a free-standing (101) film of 8 cation layers cut from polar orthorhombic (Pca21) ZrO2, polar axis c, with 1 × (F⁻ added on the positive face and O replaced by F on the negative face) per 37 Å² cell / one-shot HSE06 on r2SCAN+rVV10 orbitals and geometries (remark: not checked against measurements; the k-mesh can miss a band edge) / bulk-referenced electron affinity (positive polarization face): 2.03 eV / bulk-based EA of the negatively polarized surface: 2.71 eV
amorphous SiO2 with 4.1 OH per 100 Å² of surface, H2 adsorbed on a full inhibitor layer of acetic acid (bound by AcOH + OH* → C2H3O2* + H2O; 3.4 per nm²), 1.45 nm² periodic slab model / ωB97M-V//r2SCAN+rVV10 (remark: r2SCAN+rVV10 missed its lab check on layers' densities and losses; one patch of a glass that a learned potential made; the slab has a lower form) / adsorption energy for molecular (undissociated) adsorption, negative if favorable: -0.12 eV
single Zn atom on suspended h-BN monolayer with a tetravacancy centred on one N whose 6 edge atoms are each terminated by one H / r2SCAN+rVV10 (remark: this method missed its lab check) / E_bind at the most favourable binding site, free-atom reference, positive when bound: 0.19 eV / energy at the penetration transition state, referenced to the free atom: 1.38 eV / energy at the most stable site relative to bulk Zn: 1.49 eV / formation energy of the pass-through transition state, referenced to bulk Zn: 3.06 eV / energy at the global minimum site vs. adatom on the pristine sheet: -0.05 eV / transition-state energy of through-layer migration, adatom on the pristine layer as reference: 1.52 eV
C36 TiCr2 (P63/mmc, No. 194), geometry optimized at the r²SCAN level / DFT-r2SCAN / mean Fermi velocity v_F: 3.68 ×10⁵ m/s
Ti(CH3C(CH3)O) adsorbed on Si-terminated C49-TiSi2(021) (axes a < c < b) / RPBE//rev-vdW-DF2 (remark: the same calculation in rev-vdW-DF2 missed its lab check) / E_f (vs. Ti(s), CH4(g), H2O(g), H2(g)): 1.34 eV
isolated slab of 6 cation layers cleaved from bulk α-Al2O3 (corundum, R-3c) along the (11-20) plane, Miller indices referred to a 4.8 × 4.8 × 13.0 Å cell, under -2% biaxial strain, clean surfaces / r2SCAN+rVV10 (remark: the same calculation in HSE06 missed its lab check; the k-mesh can miss a band edge) / E_vac − E_VBM(bulk) averaged over both surfaces: 8.62 eV
amorphous multicomponent oxide with In, Ga and Zn cations in a mole ratio of 3:1:1, Zn atom (bonded to 4 O at 1.97 to 2.11 Å), no defects, quench #3 / DFT-r2SCAN (remark: such values missed their lab check; a learned potential made the glass) / C_Q (e²qQ/h) of ⁶⁷Zn: 35.4 MHz / quadrupole asymmetry parameter η: 0.42
CCHCHCHC on the γ-TiAl(110) surface terminated by Al / optB88-vdW//rev-vdW-DF2 (remark: the same calculation in rev-vdW-DF2 missed its lab check) / formation energy w.r.t. CH4(g) + H2(g): 4.77 eV
surface formed by adsorbing HBr on bare AlN(10-10) at an areal density of 2.2 nm⁻², in-plane supercell area: 0.93 nm2 / r2SCAN+rVV10 / broken backbonds per supercell: 0.0
WC (P-6m2), free-standing 0.51 nm thick (10-10) film, 4 atomic layers, unlike faces with the top one C-terminated, 300 K, current along [0001] / DFT-r2SCAN (remark: not checked against measurements; magnetic here, unlike the bulk, perhaps spuriously; functionals differ widely on its moments) / ballistic conductance per unit width for a Fermi level shift of -0.2 eV: 6.35 G₀/nm / ballistic conductance per unit width for a Fermi level shift of -0.1 eV: 6.96 G₀/nm / ballistic conductance per unit width for a Fermi level shift of +0.1 eV: 7.22 G₀/nm / ballistic conductance per unit width for a Fermi level shift of +0.2 eV: 7.17 G₀/nm
bare TiN(100) slab, tricarbonyl(trimethylenemethane)ruthenium adsorbed on a full inhibitor layer of aniline (bound by aniline → C6H6N* + ½ H2; 4.5 per nm²), less one molecule per cell,, 1.78 nm² periodic slab model / rev-vdW-DF2//r2SCAN+rVV10 (remark: not checked against measurements) / adsorption energy for molecular (undissociated) adsorption, negative if favorable: -0.15 eV
gas-phase dissociation AuCl(CNMe)⁻ → Au(CNMe) + Cl⁻, CNMe: methyl isocyanide / ωB97M-V//ωB97X-D3(BJ) (remark: not checked against measurements) / energy change on dissociation at 0 K: 1.76 eV
the gas-phase dissociative electron attachment e⁻ + GeH2(CO) → GeH(CO) + H⁻ / B2GP-PLYP-D3(BJ)//ωB97X-D3(BJ) (remark: not checked against measurements) / E_th (thermochemical, 0 K): 2.16 eV
surface reaction CH3C(N)NH_ads → CH3C(N)N_ads + H_ads on CoAl(110), Al/Co termination / r2SCAN+rVV10//rev-vdW-DF2 (remark: the same calculation in rev-vdW-DF2 missed its lab check; the slab's lower magnetic state isn't used) / intrinsic activation energy of the surface step, from the adsorbed reactant: 0.99 eV
gas-phase dissociation ZrCl3(NMe2) → ZrCl3 + NMe2 / ωB97M-V//ωB97X-D3(BJ) (remark: not checked against measurements) / energy required to break the bond at T = 0 K: 3.82 eV
amorphous multicomponent oxide with In, Ga and Zn cations in a mole ratio of 1:3:2, Ga atom (neighbours O at 1.83, 1.84 and 1.89 Å; nearest metal Ga at 2.92 Å; 1.68 Å from the defect) with the most spin in its sphere at an O vacancy (charge +1; the missing O was bonded to 2 Ga and 1 Zn; nearest metals Ga at 1.7 Å, Ga at 1.7 Å, Zn at 2.6 Å, Ga at 3.3 Å and Zn at 3.5 Å) / HSE06 on r2SCAN geometries (remark: not checked against measurements; a learned potential made the glass; this method's Ga and In couplings were 30 to 70% too small in two measured radicals; the isotropic part lacks core polarization; this form is never the stable one in HSE06) / ⁶⁹Ga isotropic HFC constant: 2058 MHz / smallest-magnitude principal value of the ⁶⁹Ga hyperfine tensor: 1979 MHz / ⁶⁹Ga hyperfine principal value (intermediate in magnitude): 1982 MHz / largest-magnitude principal value of the ⁶⁹Ga hyperfine tensor: 2213 MHz